First-principles data

Crystal, Case, Functional, Remark, ¹⁷O quadrupole coupling C_Q (eQV_zz/h) [MHz]
am-Ga₂O₃, "O atom (bonded to 3 Ga; 3.47 Å from the defect) at an O vacancy (charge 0; the missing O was bonded to 3 Ga; nearest metals Ga at 1.5 Å, Ga at 1.7 Å, Ga at 2.0 Å, Ga at 2.8 Å and Ga at 3.1 Å)", HSE06 on r2SCAN geometries, such values missed their lab check; a learned potential made the glass, -4.52